Simulation summary

LiSb₃Zr₂ [P-4m2] / r²SCAN / bulk modulus 81 GPa
BaGa2SiTe6 [P1] / r2SCAN+rVV10 / density 5.35 g/cm³ / energy above competing phases 15 meV/atom / cohesive energy 3.47 eV/atom
BaK₂S₄Ti [I-42m] / r2SCAN+rVV10 / density 2.99 g/cm³ / energy above competing phases 66 meV/atom / cohesive energy 4.42 eV/atom
F₄Fe₂O [C2/m] / r2SCAN+U fit to orders / Curie-Weiss temperature by the fit to orders -912 K
Al₈Cu₃La₂Pd₆ [R-3m] / GGA-PBE / energy of formation -0.68 eV per atom
cobalt monosulfide [Cccm] / r²SCAN / net moment 0.00 μB per atom
Sr2HfNbO6 [P21/c] / r²SCAN / largest atomic moment 0.32 μB / magnetisation 0.00 T / size of the spin polarisation at Fermi level 0.0 % / lead of parallel spins over the best other order -8.1 meV per magnetic atom
S₅SnTl₂Y₂ [R3m] / r2SCAN+rVV10 / energy of formation -1.47 eV per atom
CaMg3Te4 [I-42m] / HSEsol / net moment 0.00 μB per atom
BeF₆Hf [Fm-3m] / PBE0 / calculated band gap 10.47 eV
BiSbSe₂Te [R3m] / HSE / calculated band gap 1.04 eV [observed: BiSbSe2Te (phase not stated): band gap = 0.3 eV (single crystal, approximate, bulk gap of topological insulator)]
In₂Y [Imma] / r²SCAN / calculated band gap 0.00 eV
Cs₃FeS₅ [C2/c] / r2SCAN+rVV10 / volume 33.8 Å³ per atom
Ba₂CsO₁₀Ta₃ [Amm2] / r²SCAN / density 7.82 g/cm³ / energy above competing phases 88 meV/atom / cohesive energy 6.65 eV/atom
AgCl₆Cs₂La [Fm-3m] / r2SCAN+rVV10 / energy of formation -2.22 eV per atom
FMn₂O₃ [Amm2] / r2SCAN+U / density 4.71 g/cm³ / energy above competing phases 34 meV/atom
C₅MoV₄ [P-6m2] / GGA-PBE / shear modulus 232 GPa / Young's modulus 557 GPa
MnCoP [P4/nmm] / r2SCAN+rVV10 / density 6.71 g/cm³ / energy above competing phases 48 meV/atom / cohesive energy 4.62 eV/atom / states at Fermi level 0.55 per eV per atom
hollandite-type KO₈V₄, bands: r2scan, kelvin: 600 / r2SCAN+DMFT on the frontier bands at 600 K, paramagnetic / paramagnet's gap by DMFT on the frontier bands 0.0 eV / paramagnet's lasting local moment along one axis by DMFT on the frontier bands 1.1 μB
CuInTe₄Tl₄ [I222] / r2SCAN+rVV10 / energy of formation -0.28 eV per atom
B₆Ni₂TaV [Amm2] / r²SCAN / volume 8.3 Å³ per atom
Al₃O₆Sc [R3] / HSE / calculated least direct gap 7.27 eV / density 4.01 g/cm³ / energy above competing phases 56 meV/atom
Cu₃GeO₅ [P2/m] / r²SCAN / energy of formation -1.07 eV per atom
Be3N2 [P-4m2] / r2SCAN+rVV10 / density 2.68 g/cm³ / cohesive energy 5.35 eV/atom [observed: Be3N2 (α, cubic, Ia-3): density = 2.71 g/cm³ (theoretical)]
Ba₂FeO₆U [Fm-3m] / r2SCAN+U / calculated least direct gap 2.86 eV
sodium phosphate monobasic [Fdd2] / PBE0 / energy of formation -1.86 eV per atom [observed: NaH2PO4 (P21/c): formation enthalpy = -1536.8 kJ/mol (298 K)]
CoO₂Zn [P3m1] / r2SCAN+rVV10 / calculated band gap 0.24 eV
LaPd2Ge2 [P4/nmm], no spin / r²SCAN / density 8.46 g/cm³ / cohesive energy 4.86 eV/atom / states at Fermi level 0.528 per eV per atom
CoFe₂V [Fm-3m] / GGA-PBE / energy of formation -0.08 eV per atom
Cr₂CsF₁₁ [I222] / r2SCAN+U / net moment 0.00 μB per atom
CuFe2O4 [Cm] / r²SCAN / calculated band gap 0.00 eV
M-YTaO4 [C2/c] / r²SCAN / density 7.53 g/cm³ / energy above competing phases -62 meV/atom / cohesive energy 7.47 eV/atom [observed: YTaO4 (phase not stated): density = 7.5 g/cm³ (Nb-activated phosphor)]